| crystal | system | theory | remark | result |
|---|---|---|---|---|
| SiF₂I* ⟶ SiF₂* + I* at the Ni-terminated (100) facet of δ-phase Ni₂Si (lattice constants b < a < c) | - | optB88-vdW//rev-vdW-DF2 | the same calculation in rev-vdW-DF2 missed its lab check; a bond is so stretched that an adsorbate may be little more than its pieces | E_TS − E_IS, with the adsorbed reactant as initial state 0.20 eV |
| the reaction N2H4* → 2 NH2* on Mo(111) | - | r2SCAN+rVV10//rev-vdW-DF2 | the same calculation in rev-vdW-DF2 missed its lab check | E_TS − E_IS, with the adsorbed reactant as initial state 0.33 eV; transition-state energy referenced to the vapour-phase reactant -1.28 eV |
| H loss from cyclo[CH₂CH₂CH₂CH₂CHCH]* to the surface, giving cyclo[CH₂CH₂CH₂CHCHCH]* + H*, on Ru(101̄1) | - | RPBE//rev-vdW-DF2 | - | E_TS − E_IS, with the adsorbed reactant as initial state 0.42 eV; transition-state energy referenced to the vapour-phase reactant 0.11 eV |
| reaction NiCp2* → Ni(cyclo[CCHCHCHCH])(Cp)* + H* on Ni/Si-terminated NiSi(111) precovered with 2.6 Si per nm² | 1.54 nm² of surface per periodic cell | optB88-vdW//rev-vdW-DF2 | the same calculation in rev-vdW-DF2 missed its lab check on clean surfaces' barriers | E_TS − E_IS, with the adsorbed reactant as initial state 1.13 eV; transition-state energy referenced to the vapour-phase reactant -0.48 eV; coverage-induced shift of the transition-state energy from its clean-surface value, both relative to the gas phase 0.43 eV |
| reaction SiH2SiH2* → 2 SiH2* on Si-terminated C49-TiSi2(021) (axes a < c < b) | - | rev-vdW-DF2 | this method missed its lab check; the saddle has no imaginary mode on a rigid slab; an earlier saddle may be higher | E_TS − E_IS, with the adsorbed reactant as initial state 0.68 eV |
| decomposition of adsorbed TaNF₃ to adsorbed TaNF₂ and adsorbed F on the nitrogen-terminated (101̄1) face of ε-TaN | - | optB88-vdW//rev-vdW-DF2 | the same calculation in rev-vdW-DF2 missed its lab check | E_TS − E_IS, with the adsorbed reactant as initial state 0.46 eV |
| elementary step Al(N(CH₃)₂)Cl* → N(CH₃)₂* + AlCl* on Al₃Ta(110) (Al termination) | - | r2SCAN+rVV10//rev-vdW-DF2 | the same calculation in rev-vdW-DF2 missed its lab check | E_TS − E_IS, with the adsorbed reactant as initial state 1.24 eV |
| the reaction CH3I* → CH3* + I* on Al/Co-terminated CoAl(110) | - | r2SCAN+rVV10//rev-vdW-DF2 | the same calculation in rev-vdW-DF2 missed its lab check; the energy of spin polarization is rev-vdW-DF2's; the program warned about an electronic state; the slab's lower magnetic state isn't used | E_TS − E_IS, with the adsorbed reactant as initial state 0.58 eV; transition-state energy referenced to the vapour-phase reactant -0.66 eV |
| AlH(CH₃)I* fragmentation step giving AlHI* + CH₃* on a θ-CuAl₂(001) slab terminated by Al | - | RPBE//rev-vdW-DF2 | - | E_TS − E_IS, with the adsorbed reactant as initial state 0.64 eV; transition-state energy referenced to the vapour-phase reactant -0.60 eV |
| CH₃C(CH)O(a) → CH₃CCH(a) + O(a) on RhAl(110)-Al/Rh | - | r2SCAN+rVV10//rev-vdW-DF2 | the same calculation in rev-vdW-DF2 missed its lab check | E_TS − E_IS, with the adsorbed reactant as initial state 0.91 eV |
| SiH(CH₃)₃* → SiH(CH₃)₂* + CH₃* on Ni(111) | - | RPBE//rev-vdW-DF2 | it probably has a faster way to split; the reactant is unbound in this method, so this means little | E_TS − E_IS, with the adsorbed reactant as initial state 1.84 eV |
| the reaction COH* → OH* + C* on Al-terminated RuAl(100) | - | optB88-vdW//rev-vdW-DF2 | the same calculation in rev-vdW-DF2 missed its lab check | E_TS − E_IS, with the adsorbed reactant as initial state 0.01 eV |
| CHCC* → CH* + C2* step on the Si-terminated IrSi(011) surface, indexed with b < a < c | - | rev-vdW-DF2 | this method missed its lab check | E_TS − E_IS, with the adsorbed reactant as initial state 1.50 eV |
| the reaction CH2NCH* → CHNCH* + H* on Al/Ir-terminated IrAl(110) | - | r2SCAN+rVV10//rev-vdW-DF2 | the same calculation in rev-vdW-DF2 missed its lab check | E_TS − E_IS, with the adsorbed reactant as initial state 0.38 eV |
| reaction Ru(Cp)* → Ru(cyclo[CCHCHCHCH])* + H* on Ru/Si-terminated CsCl-type RuSi(110) | - | RPBE//rev-vdW-DF2 | - | E_TS − E_IS, with the adsorbed reactant as initial state 1.73 eV |
| reaction cyclo[CH2CHCHCHCHCH]* → C6H6* + H* on Al-terminated Al3Ti(110) | - | RPBE//rev-vdW-DF2 | - | E_TS − E_IS, with the adsorbed reactant as initial state 0.87 eV |
| the reaction SiICH3* → CH3* + SiI* on Si-terminated NbSi2(10-12) | - | rev-vdW-DF2 | this method missed its lab check; the surface itself rearranges | E_TS − E_IS, with the adsorbed reactant as initial state 1.13 eV |
| loss of one H atom from adsorbed CH₃N(CH₂)CH₃ to the Pt(111) surface, leaving CH₃N(CH₂)CH₂* and H* | - | rev-vdW-DF2 | this method missed its lab check | E_TS − E_IS, with the adsorbed reactant as initial state 0.69 eV |
| CH₃C(CH₃)CH₃(a) → CH₃C(CH₂)CH₃(a) + H(a) on TiN(100)-N/Ti | - | RPBE//rev-vdW-DF2 | a much lower path may exist | E_TS − E_IS, with the adsorbed reactant as initial state 1.15 eV |
| cleavage of hydrogen from surface-bound CH₂, with CH and H both staying adsorbed, on tetragonal MoSi₂(112) terminated by silicon | - | RPBE//rev-vdW-DF2 | - | E_TS − E_IS, with the adsorbed reactant as initial state 0.82 eV |
| B–O bond scission of BO* to B* + O* over Rh(111) | - | rev-vdW-DF2 | this method missed its lab check | E_TS − E_IS, with the adsorbed reactant as initial state 2.23 eV |
| surface reaction SiI₂OC(CH₃)(CHC(CH₃)(O))(ads) → acac(ads) + SiI₂(ads) on MnP-type RhSi(011) with Si termination (lattice parameters b < a < c) | acac: acetylacetonate | r2SCAN+rVV10//rev-vdW-DF2 | the same calculation in rev-vdW-DF2 missed its lab check | E_TS − E_IS, with the adsorbed reactant as initial state 1.55 eV |
| the reaction CCC* → C2* + C* on Si-terminated PtSi(011) (axes b < a < c) | - | r2SCAN+rVV10//rev-vdW-DF2 | the same calculation in rev-vdW-DF2 missed its lab check; the surface itself rearranges; the barrier may be too low, as DFT didn't follow the whole path | E_TS − E_IS, with the adsorbed reactant as initial state 2.68 eV |
| the reaction CH2CCCH2CHC* → CH2CCCHCHC* + H* on Ir(211) | - | r2SCAN+rVV10//rev-vdW-DF2 | the same calculation in rev-vdW-DF2 missed its lab check | E_TS − E_IS, with the adsorbed reactant as initial state 1.15 eV |
| reaction NH* → H* + N* on Si-terminated ZrSi2(021) (axes c < a < b) | - | optB88-vdW//rev-vdW-DF2 | the same calculation in rev-vdW-DF2 missed its lab check | E_TS − E_IS, with the adsorbed reactant as initial state 1.45 eV |
| SiHN(CH₃)₂(ads) → SiN(CH₃)₂(ads) + H(ads) on TiSi(210) (Si termination, b < c < a setting) | - | RPBE//rev-vdW-DF2 | - | E_TS − E_IS, with the adsorbed reactant as initial state 0.61 eV |
| the reaction SiI2OC(CH3)(CHC(CH3)(O))* → SiIOC(CH3)(CHC(CH3)(O))* + I* on Si-terminated NiSi2(111) | - | optB88-vdW//rev-vdW-DF2 | the same calculation in rev-vdW-DF2 missed its lab check | E_TS − E_IS, with the adsorbed reactant as initial state 0.55 eV |
| the reaction BH2* → BH* + H* on W(110) | - | optB88-vdW//rev-vdW-DF2 | the same calculation in rev-vdW-DF2 missed its lab check | E_TS − E_IS, with the adsorbed reactant as initial state 0.38 eV |
| CH₄(a) → CH₃(a) + H(a) on HfN(100)-Hf/N | - | r2SCAN+rVV10//rev-vdW-DF2 | the same calculation in rev-vdW-DF2 missed its lab check; the program warned about an electronic state | E_TS − E_IS, with the adsorbed reactant as initial state 1.28 eV |
| the reaction H2O2* → OOH* + H* on Cu(111) | - | RPBE//rev-vdW-DF2 | a lower path, on which other bonds change too, may exist | E_TS − E_IS, with the adsorbed reactant as initial state 1.07 eV; transition-state energy referenced to the vapour-phase reactant 1.14 eV |
| loss of CH₃CH(CH₂)CH₃ from Ti(CH₃CH(CH₂)CH₃)I3* to form TiI₃* + CH₃CH(CH₂)CH₃* on γ-TiAl(110) (Al-terminated) | - | optB88-vdW//rev-vdW-DF2 | the same calculation in rev-vdW-DF2 missed its lab check | E_TS − E_IS, with the adsorbed reactant as initial state 0.34 eV |